Task: estimate the PW91 result for a two-dimensional (2D) nanosheet of monoclinic H4FeMnO4 (space group P2/m, no. 10) (1 monolayer) (remark: not the ground state).
Answer: highest spin magnetic moment among all atomic sites 4.428 Bohr magnetons

Task: estimate the RPBE result for orthorhombic In3P2As (space group Imm2, no. 44).
Answer: volume per atom 28.7 Å3/atom